Simulation summary

Formula  System  Functional  Bond distance of the new Hf-Si bond in the product state [Å]
Si(111) terminated by one H atom per outermost Si atom  reaction Si-H* + Hf(NEtMe)4 → Si-Hf(NEtMe)3* + HNEtMe (ligand exchange on a hydrogen-ended surface), surface cell area 1.15 nm²  r2SCAN+rVV10  2.86